Q: What does HSE06 give for CsRbCd2P2 [P-3m1] (on the lattice of CsKCd2P2)?
A: The computed electronic band gap is 1.00 eV.

Q: What does B3PW91 give for MgAg2GeS4 [I-42m, tetragonal]?
A: The computed electronic band gap is 2.32 eV.

Task: estimate the HISS+SOC result for Ta3NbMo2 [P4/mmm, tetragonal].
Answer: computed electronic band gap 0.00 eV

Q: What does HSE06 give for SrBi2O6 [P-31m] (at 9 GPa)?
A: The computed electronic band gap is 2.97 eV.
Experimentally, SrBi2O6 (P-31m) at ambient pressure has an optical gap of 2.0 eV (diffuse reflectance).